First-principles data

Compound & System & Method & Remark & Result \\
\hline
α-Al2O3 & defect pair of substitutional yttrium on the aluminum site and substitutional yttrium on the aluminum site, charge +1, spin 1/2, about C1 symmetry, nucleus: Al with 6 O at 1.80 to 2.01 Å, 1.97 Å from the atom with the most spin & HSE06 & - & ²⁷Al C_Q 4.11 MHz; EFG asymmetry parameter η 0.68; Voronoi atomic spin population ρ -0.008 electrons; s-orbital spin population in the atom's PAW sphere -0.002 electrons; spin-up minus spin-down p occupation in the atom's PAW sphere -0.003 electrons; atomic d spin population ρ_d (PAW sphere) -0.002 electrons \\
AlN (aluminum nitride) & substitutional palladium on the aluminum site, charge -1, spin 1, about Cs symmetry, nucleus: Al with 4 N at 1.89 to 1.91 Å, 4.94 Å from the atom with the most spin & DD-PBE0 on HSE06 geometries & - & ²⁷Al C_Q 1.41 MHz; Voronoi atomic spin population ρ 0.005 electrons \\
bixbyite Y2O3 & defect pair of substitutional calcium on the yttrium site and substitutional aluminum on the yttrium site, charge 0, spin 1/2, on the Y site with 6 O at a mean 2.28 Å and the Y site with 6 O at a mean 2.28 Å, about C1 symmetry, nucleus: Al with 4 O at 1.83 to 1.88 Å, part of the defect, 2.86 Å from the atom with the most spin & HSE06 & a lower, rearranged state exists & ²⁷Al C_Q -4.20 MHz; EFG asymmetry parameter η 0.63; Voronoi atomic spin population ρ -0.006 electrons; s-orbital spin population in the atom's PAW sphere -0.001 electrons; spin-up minus spin-down p occupation in the atom's PAW sphere -0.002 electrons; atomic d spin population ρ_d (PAW sphere) -0.001 electrons \\
monoclinic ZrO2 & defect pair of substitutional silicon on the zirconium site and substitutional aluminum on the zirconium site, charge 0, spin 1/2, about C1 symmetry, nucleus: Al with 6 O at 1.87 to 2.02 Å, part of the defect, 4.98 Å from the atom with the most spin & DD-PBE0 on HSE06 geometries & a lower, rearranged state exists & ²⁷Al C_Q 5.84 MHz; Voronoi atomic spin population ρ 0.000 electrons \\